Simulation summary

optB88-vdW gives HfZrO4 (Pc) an average electron effective mass of 1.43 m_0.
SevenNet-l3i5 (machine-learned potential) gives Al1 Ga3 Mg2 O8 (R-3m) a formation energy from the elements of -2.34 eV/atom.
r2SCAN gives orthorhombic platinum monogermanide a longest Ge–X distance (X = first-shell neighbor) of 2.684 Å.
PBE predicts that cubic perovskite SrNbO3 (Pm-3m) (-1% uniaxial deformation along [110]) has a DOS within ~0.2 eV of EF of 0.251 states/eV per atom, a strain energy Es of 0.756 meV per atom and a uniaxial stress (tension positive) of -1.770 GPa.
LDA predicts that Mo2 Nb1 Ti1 (C2/m) has an average volume per atom of 15.6 Å3/atom.
r2SCAN predicts that Ag1 Cr1 S4 Zr1 (P2/m) (keeping the AgCrZrSe4 lattice) has a largest atomic spin magnetic moment of 3.087 μ_B.
WC gives TiMo (Pm-3m) an average volume per atom of 15.5 Å3/atom.
PBE+D3(BJ) predicts that BaB6 (barium hexaboride) (Pm-3m) (-3.6% equibiaxial strain in (110), other strain components zero) (remark: without LO-TO splitting) has a highest optical phonon frequency at Γ of 1239 1/cm.
PBEsol predicts that Co1 Ni1 Pt2 (P2/m) has a mean Pt-site bond distance (CN = 12) of 2.642 Å.
PET-OMat-S (machine-learned potential) predicts that Ag3 H4 Li1 Pd2 (Amm2) has an average volume per atom of 11.3 Å3/atom.
PBEsol gives CoIrNi2Ge4 (Pm) a mass per unit volume of 10.01 g/cm³, an average nearest-neighbor distance of 2.358 Å, a lattice parameter along the a axis of 5.313 Å, a unit-cell parameter b of 3.479 Å, a c-axis length of 5.915 Å and a lattice angle β of the conventional cell of 90.02 °.
Stillinger-Weber (force field) predicts that Cd6S3SeTe2 (P3m1) (+3% biaxial strain in the (0001) plane) has a strain energy Es of 15.48 meV per atom and an avg. in-plane stress (+ = tension) of 2.881 GPa.